With LAK, we obtain for SnGeSi (Imm2) (+3% uniaxial strain along [100]) an energy relative to the unstrained cell of 7.978 meV/atom and a uniaxial stress, positive in tension of 3.121 GPa. With r2SCAN meta-GGA, we obtain for CuH2NaSe2 (#5) (remark: doubtful: it relaxed to a cell whose proportions differ from the given one's by over 8%) a hole mass (harmonic mean over directions) of 1.742 m_e. Calculations on CaRuO3 (calcium ruthenium trioxide) (#140) with DFT-LDA yield a magnetic moment of 0.19 μB per atom. Calculations on NaLiNb2O6 (R3) (+2.4% biaxial strain in the (0001) plane) with PET-MAD-S 1.6 (machine-learned potential) yield an energy relative to the unstrained cell of 7.958 meV/atom and a mean in-plane stress, positive in tension of 4.427 GPa.